Calculated properties

## intermetallic FePd$_8$Cu$_2$ (#12), (001) plane strained biaxially by +2%
PBEsol results
longest distance from Fe to its first shell of neighbours: 2.769 Å
strain normal to the (001) plane: -1.889 %